monoclinic SnGeSb2Te5 (Cm, #8) / PBEsol / cell length a 13.50 angstrom / unit-cell parameter b 6.099 angstrom / unit-cell edge length c 9.497 angstrom / density ρ 6.372 g/cm3 / average nearest-neighbor distance 2.917 angstrom / angle between the a and c axes of the conventional cell 134.3 deg; vs experiment: SnGeSb2Te5 (trigonal, P-3m1): density 6.46 g/cm³ (X-ray density)
tetragonal LaSi2TaO8 (I-4m2, #119), neutral vacancy on the La sublattice (V_La), supercell of 48 atoms / optB88-vdW / net magnetic moment of the simulation cell (spin only) 3.001 μB / largest local magnetic moment (spin contribution) 0.230 μB
monoclinic Nb2ZrTiO8 (Pm, #6) / MACE-MPA-0 (machine-learned potential) / Debye temperature derived from elastic moduli 476.4 K
monoclinic WMoO6 (Pm, #6), vanadium dopant on a W site, 1 of 4 replaced / rVV10 (remark: doubtful) / net magnetic moment of the simulation cell (spin only) 0.333 μB / largest local magnetic moment (spin contribution) 0.032 μB
1T-NiTe2(10-10), d_slab = 16.6 Å / PBE / specific surface energy 0.43 J/m²
layered α-LiAlO2 / PBEsol (remark: doubtful: it includes the strain energy of another functional's geometry) / E_f -2.83 eV atom⁻¹; vs experiment: LiAlO2 (phase not stated): formation enthalpy -1190 kJ/mol (298 K)
γ-GaSe, two-dimensional crystal, 1L / SevenNet-l3i5+D3(BJ) (machine-learned potential) / E_f -0.50 eV atom⁻¹
hexagonal Ge3Si(10-10) (P6_3mc, #186), d_slab = 7.0 Å, hydrogen termination / HSE06@PBE / calculated energy band gap 1.66 eV
rhombohedral Al2PAs(11-20) (R3m, #160), d_slab = 15.8 Å / r2SCAN (remark: doubtful: it includes the strain energy of another functional's geometry) / specific surface energy 0.94 J/m²
Au, (111)-cut slab, approximately 12 Å thick, with Cu on the outermost Au sites / AM05 / density of states N(E) averaged over approximately E_F ± 0.2 eV 0.308 states/eV per atom
GeSb2Se2Te2, neutral vacancy on the Te sublattice (V_Te) (3-fold site) in a sheet, 28-atom supercell, referenced to the pure elements / LDA (remark: doubtful: it includes the strain energy of another functional's geometry) / E_form 1.49 eV
monoclinic Ge2Si3(001) (C2/m, #12), d_slab = 10.7 Å, hydrogen termination / r2SCAN / ionization potential 5.01 eV
A15 Mo3Si (Pm-3n) / PBE / cell length a 4.907 angstrom; vs experiment: a = 4.89 Å (cubic)
monoclinic InGaN2(010) (Cm, #8), d_slab = 8.4 Å / r²SCAN+D3(BJ) / ionization potential 5.65 eV
CdHfO3 (R3c), (11-20) surface, 11.0 Å film / PBE / ionization potential 6.33 eV
H2CdO2 (P-3m1), sheet, 1 layer / r²SCAN+D3(BJ) / effective mass of electrons 0.45 m_0
SnZnSe2 (R3m), sheet, 2 layers / PBE+D3(BJ) (remark: doubtful) / E_vac − E_CBM 3.97 eV
tetragonal Ti3CrN4 (P4/mmm, #123), B dopant on a N site (B_N) (next to 6 Ti), 1 of 16 replaced / r2SCAN / cell length a 2.999 angstrom / unit-cell edge length c 8.459 angstrom / ⟨d_NN⟩ (dopant site, 6-fold coordination) 2.126 angstrom / per-atom volume change ΔV/V_0 1.103 %
rutile TiO2 (P4_2/mnm, #136) / vdW-DF2 (remark: doubtful) / effective mass of electrons 0.90 m_0; vs experiment: TiO2 (anatase, I41/amd): electron mass 1 m_e (approximate)
Heusler Co2MnGa / PBEsol / cell volume per atom 11.3 Å³/atom
monoclinic ScAlN2(010) (Cm, #8), d_slab = 5.1 Å / PBEsol / E_vac − E_CBM 2.45 eV
2H-MoS2, ε_biaxial = +2.4%, strain plane (0001) / GFN1-xTB (tight binding) / calculated maximum bandgap in the neighbourhood of the Fermi energy 1.383 eV / calculated gap between the highest occupied and lowest unoccupied levels 1.383 eV
tetragonal LiCoPO4(100) (I-4, #82), d_slab = 11.9 Å / WC / magnetic moment per atom 0.43 μB/atom
tetragonal ZrTi2N3 (I4/mmm, #139), neutral Ti antisite on the Zr site (Ti_Zr), supercell of 30 atoms / PBE / density of states N(E) averaged over approximately E_F ± 0.4 eV 0.427 states/eV per atom